First-principles data

monoclinic Cu2Co5 (space group C2/m) / HSE06 / net magnetic moment: 1.41 μB/atom